formula  symmetry  method  lowest q = 0 optical phonon frequency ν_opt (minus sign if imaginary) [cm-1]
Ta₅W₄Al  P4/mmm, #123  PET-OMat-S (machine-learned potential)  44.63